We ran HSE06-D3(BJ)//r2SCAN+rVV10 on the ligand transfer F* + CH3COCl → Cl* + CH3COF, which hands Cl to a top Ga atom (originally bonded to 3 F and 2 O) on fluorinated β-Ga2O3(010) with 11.6×10¹⁴ F/cm² (simulation cell with a 1.37 nm² cross-section parallel to the surface) (remark: r2SCAN+rVV10 missed its lab check on barriers; a lower path may exist; the barrier may be largely the molecule's release from another site; the saddle covers only part of the step; the surface is metastable, as it has a lower form) and found that its activation energy E_a, referenced to the adsorbed state is 0.38 eV and its transition-state energy vs. reactants at infinite separation is -0.72 eV.

When the reaction OH* → O* + H* (ligand's decomposition on a metal; following H2O → OH* + H) on bare W(110) facet (cell cross-section 1.13 nm² parallel to the surface) is calculated with r2SCAN+rVV10 (remark: not checked against measurements), the energy barrier is 0.56 eV and the barrier for the reverse reaction is 1.89 eV.

We ran RPBE//r2SCAN+rVV10 on the reaction GeH3SiH3(g) → GeH3* + SiH3* (dissociative adsorption) at the two atoms of one dimer (bare Si and bare Si) on otherwise H-covered Si(001)-2×1 (2.36 nm² cell) (remark: r2SCAN+rVV10 missed its lab check on barriers; a lower path may exist) and found that its forward barrier from the adsorbed state is 0.73 eV, its relative energy of the TS (separated reactants = 0) is 0.94 eV, its activation energy of the backward reaction is 2.82 eV and its effective barrier (largest climb from any state to a later one along the reaction path) is 0.94 eV.

We ran RPBE//r2SCAN+rVV10 on the reaction O-WF5* + AlMe3 → O-WMeF4* + AlMe2F (ligand swap with a co-reactant; following O-H* + WF6 → O-WF5* + HF; the grafted W is bonded to one O of the surface) on α-cristobalite SiO2(101) with 4.9 single silanols per nm² (1.63 nm² cell) (remark: not checked against measurements; a higher saddle may lie on the way; a lower path may exist) and found that its E_a (relative to the adsorbed state) is 0.75 eV, its saddle-point energy relative to the separated reactants is 0.71 eV and its backward barrier from the adsorbed products is 0.16 eV.

We ran ωB97M-V//r2SCAN+rVV10 on the ligand transfer F* + HI → I* + HF, which hands I to a top Al atom (originally bonded to 5 F) on (11-20)-oriented α-AlF3 (simulation cell with a 1.39 nm² cross-section parallel to the surface) (remark: r2SCAN+rVV10 missed its lab check on barriers) and found that its activation energy E_a, referenced to the adsorbed state is 0.59 eV, its transition-state energy vs. reactants at infinite separation is 0.01 eV and its backward barrier from the adsorbed product state is 0.66 eV.

When the etch step (*Ge)(*GeH)2Ge(CH3) + HCl(g) → (*Ge)(*GeH)GeCl(CH3) + *GeH2 (HCl breaking the Ge-Ge chain bond) on (110) surface of germanium with every outermost atom terminated by a single hydrogen atom (computational cell spanning 1.36 nm² in the surface plane) is calculated with HSE06-D3(BJ)//r2SCAN+rVV10 with a ωB97M-V cluster correction (remark: r2SCAN+rVV10 missed its lab check on barriers; a lower path may exist), the forward barrier from the adsorbed state is 1.93 eV, the relative TS energy (separated reactants = 0) is 1.80 eV, the reverse activation barrier is 0.26 eV and the effective barrier (largest energy rise from an earlier to a later state along the pathway) is 1.93 eV.

We ran r2SCAN+rVV10 on the reaction Si-H + HBr → Si-Br + H2 of one molecule with one Si-H bond in amorphous SiC:H with a hydrogen content of 42 at.% (simulation cell Si40C44H60) (representative Si–H bond (1.48 Å) at an Si with 1 H, 1 C and 2 Si neighbours, the leaving H having 1 Si neighbours) (remark: barely checked against measurements; the glass is a bond-switching model; other bonds change too; probably about 0.2 eV too low, to judge by coupled cluster on molecules; the highest of 2 saddles; the molecule is no longer intact at the start; a higher saddle may lie on the way) and found that its reaction barrier measured from the molecule's most stable state beside the bond is 1.98 eV.

When the ligand transfer F* + SiCl4 → Cl* + SiFCl3, which hands Cl to a top Ga atom (originally bonded to 5 F) on non-crystalline GaF3 (simulation cell with a 1.39 nm² cross-section parallel to the surface) is calculated with rev-vdW-DF2//r2SCAN+rVV10 (remark: r2SCAN+rVV10 missed its lab check on barriers; one site of one small amorphous model), the activation energy E_a, referenced to the adsorbed state is 0.42 eV, the transition-state energy vs. reactants at infinite separation is -0.01 eV, the backward barrier from the adsorbed product state is 1.19 eV and the max_(i<j) (E_j − E_i) along the reaction path, including desorption is 0.42 eV.